Computed values

Compound  Space group  System  Functional  Coherence fraction κC/(κP + κC) at 300 K from r2SCAN BTE calculations with one element's mass modified [%]  Γ_4ph/Γ_total of heat-carrying phonons at 300 K (r2SCAN, BTE, mass of one element changed) [%]  Mean free path above which phonons carry half of the heat at 300 K (Boltzmann transport equation, r²SCAN, altered mass for one element) [nm]  κL along a at 300 K (BTE, r2SCAN, one element's mass modified) [W/(m·K)]  κL along b at 300 K (r2SCAN, phonon BTE, modified mass for one element) [W/(m·K)]  r²SCAN Boltzmann transport lattice thermal conductivity κ_lat along c at 300 K with an artificial mass for one element [W/(m·K)]
chalcopyrite copper gallium ditelluride  -  temperature: 300, mass of: Cu, mass: 107.9  Boltzmann equation in r2SCAN+rVV10, with Cu's mass set to 107.9  1.33  12.6  249.1  7.79  7.79  7.97
MgSiAsP  Cc  temperature: 300, mass of: As, mass: 31.0  Boltzmann equation in r2SCAN, with As's mass set to 31  0.76  6.6  186.8  22.68  22.27  23.35
scheelite hafnium germanate  -  temperature: 300, grain: 20, mass of: Hf, mass: 89.0  Boltzmann equation in r2SCAN, with Hf's mass set to 89  2.70  1.9  36.2  16.44  16.44  10.13
GaSbS₄  P2/m  temperature: 300, mass of: Ga, mass: 114.8  Boltzmann equation in r2SCAN+rVV10, with Ga's mass set to 114.8  3.09  4.9  43.0  6.32  6.70  1.69